Simulation summary

a-In-Ge-O (In:Ge = 5:1) containing an H_i defect, realization no. 6 of the 155-atom cell | HISS + transition-state theory with r2SCAN prefactors (remark: a learned potential made the glass; the activation energy is too high, to judge by measurements on In-Ga-Zn oxides) | log10 of the defect diffusion coefficient in cm²/s for charge state +1 at 100 °C: -17.4 | log10 of the defect diffusion coefficient in cm²/s for charge state +1 at 200 °C: -13.8 | log10 of the defect diffusion coefficient in cm²/s for charge state +1 at 300 °C: -11.4 | log10 of the defect diffusion coefficient in cm²/s for charge state +1 at 400 °C: -9.8
an O vacancy in amorphous InGaZnO4, 168-atom sample no. 6 | HISS + transition-state theory with r2SCAN prefactors (remark: a learned potential made the glass; not checked against measurements) | lg(D / cm² s⁻¹) at 100 °C, Fermi level at EC, with trapping at charge 0: -21.3 | lg(D / cm² s⁻¹) at 200 °C, Fermi level at EC, with trapping at charge 0: -17.2 | lg(D / cm² s⁻¹) at 300 °C, Fermi level at EC, with trapping at charge 0: -14.6 | lg(D / cm² s⁻¹) at 400 °C, Fermi level at EC, with trapping at charge 0: -12.7
interstitial H in amorphous In-Zn oxide (In:Zn = 5:1), 174-atom sample no. 3 | HISS + transition-state theory with r2SCAN prefactors (remark: a learned potential made the glass; the activation energy is too high, to judge by measurements; corrected for the glass's own relaxation) | lg(D / cm² s⁻¹) at 400 °C, Fermi level at EC, with trapping at charge -1: -9.9
interstitial H in amorphous In-Ga-Mg oxide (In:Ga:Mg = 1:1:1), 154-atom sample no. 1 | r2SCAN + transition-state theory (remark: a learned potential made the glass; the activation energy is too high, to judge by measurements on In-Ga-Zn oxides; corrected for the glass's own relaxation) | log10 of the defect diffusion coefficient in cm²/s for charge state +1 at 100 °C: -16.6 | log10 of the defect diffusion coefficient in cm²/s for charge state +1 at 200 °C: -13.5 | log10 of the defect diffusion coefficient in cm²/s for charge state +1 at 300 °C: -11.4 | log10 of the defect diffusion coefficient in cm²/s for charge state +1 at 400 °C: -10.0